When the (100) surface of Sr2MnO3F (P4/nmm) (5.7 Å film) is calculated with HSE12s (remark: not the ground state; doubtful: it includes the strain energy of another functional's geometry), the surface formation energy is 0.96 J m⁻².
When Al$_6$PAs$_3$Sb$_2$ (No. 156) is calculated with r2SCAN+rVV10, the theoretical largest spacing between adjacent energy levels near the Fermi level is 0.891 eV and the theoretical ε(lowest unoccupied) − ε(highest occupied) is 0.891 eV.
When Pd$_6$Zn$_2$B (No. 225) is calculated with r2SCAN meta-GGA, the formation energy is -0.42 eV atom⁻¹.
When Y2MnSe4 (I41/amd) is calculated with DFT (PBEsol), the theoretical largest spacing between adjacent energy levels near the Fermi level is 0.381 eV and the theoretical ε(lowest unoccupied) − ε(highest occupied) is 0.381 eV.
When Cs$_2$PbF$_2$Cl$_2$ (No. 139) is calculated with MS-B86bl, the m$_h$* (harmonic average over directions) is 0.665 m_0.
When Pt$_4$Sn (No. 74) is calculated with PET-MAD-S 1.6 (machine-learned potential), the average volume per atom is 16.4 A^3/atom.
When Cd2Si (Fm-3m) is calculated with DFT-LDA, the average volume per atom is 20.6 A^3/atom.
When Hf$_2$Se$_3$ (No. 15) is calculated with DFT-LDA, the D(E) averaged from about 0.2 eV below to about 0.2 eV above E$_F$ is 0.450 states/eV per atom.
When Ag$_4$In$_4$Se$_5$S$_3$ (No. 1) is calculated with r2SCAN meta-GGA, the m$_h$* (harmonic average over directions) is 0.282 m_0 and the enthalpy of mixing ΔH$_{mix}$ from the Pna21 end members AgInS$_2$ and AgInSe$_2$ is 1.731 meV/atom.
When zircon TbVO$_4$ is calculated with DFT (PBEsol), the net magnetic moment μ is 1.00 Bohr magnetons per atom.
When the Nb$_4$B$_2$SnAs (11-20) surface (No. 187) (8.3 Å thin film) is calculated with HSE06 hybrid DFT (remark: doubtful: it includes the strain energy of another functional's geometry), the surface formation energy is 2.67 J m⁻².
When La$_9$Ru$_4$In$_5$ (No. 139) is calculated with r2SCAN meta-GGA, the a-axis lattice constant is 10.89 Å and the lattice parameter c is 8.369 Å.
When Ni$_3$GeSi$_2$ (No. 11) is calculated with r2SCAN+rVV10, the formation energy is -0.33 eV atom⁻¹.
When SrLa$_2$Ir$_6$Si$_6$ (No. 69) is calculated with PET-OMAD-S (machine-learned potential), the polycrystalline shear modulus in the Voigt-Reuss-Hill approximation is 98.09 GPa, the E$_{Hill}$ is 239.5 GPa, the highest zone-center phonon frequency of the computed cell is 402.7 cm-1, the enthalpy of mixing ΔH$_{mix}$ from the I4/mmm end members SrIr$_2$Si$_2$ and LaIr$_2$Si$_2$ is 1.072 meV/atom, the Voigt-Reuss-Hill Poisson ratio ν$_{VRH}$ is 0.221 and the speed of sound (longitudinal, polycrystalline) is 5.036 km/s.
We ran DFT (PBEsol) on MgSc$_4$PdCu$_2$ (No. 166) and found that its D(E) averaged from about 0.4 eV below to about 0.4 eV above E$_F$ is 0.848 states/eV per atom.
We ran HSE06 hybrid DFT on a neutral Li vacancy in LiBH4 (Ama2) (48-atom cell) and found that its theoretical ε(lowest unoccupied) − ε(highest occupied) is 0.000 eV and its maximum local spin moment is 0.079 μ_B.
When Sc$_2$Te$_3$ (No. 167) is calculated with HISS+SOC, the theoretical energy band gap is 1.07 eV.
When the Zr$_2$TiN$_2$ (010) surface (No. 12) (9.2 Å thin film) is calculated with HSE06 hybrid DFT, the theoretical energy band gap is 0.00 eV.
We ran r2SCAN meta-GGA on Al substituting for Pt in PtSi2 (Fm-3m) (1 in 16) and found that its a-axis lattice constant is 5.787 Å, its average nearest-neighbor distance at the 8-coordinate dopant site is 2.554 Å and its volumetric strain based on volume per atom is 1.050 %.
We ran WC on silver substituting for zinc in Au$_7$Zn (No. 225) (1/4 substitution) (remark: doubtful: it includes the strain energy of another functional's geometry) and found that its energy of substitution is 0.37 eV.
When aluminum substituting for iridium in CuNiIrS$_4$ (No. 74) (1/4 substitution) is calculated with DFT (PBEsol), the energy of substitution is -1.68 eV.
When a neutral missing zinc atom (site 2 of 3) in Sc$_2$Zn$_3$O$_6$ (No. 160) (supercell of 44 atoms) is calculated with DD-RSH-CAM, the M$_{tot}$ per cell is 2 μ_B and the maximum local spin moment is 0.621 μ_B.
We ran vdW-DF on CdZn$_3$S$_3$Se (No. 25) and found that its theoretical largest spacing between adjacent energy levels near the Fermi level is 1.791 eV and its theoretical ε(lowest unoccupied) − ε(highest occupied) is 1.791 eV.
When iron substituting for vanadium in TiAl3-type VPd$_3$ (1/8 substitution) is calculated with r2SCAN meta-GGA, the D(E) averaged from about 0.4 eV below to about 0.4 eV above E$_F$ is 0.870 states/eV per atom, the electron spin polarization in an energy window around E$_F$ is 30.92 % and the maximum local spin moment is 3.567 μ_B.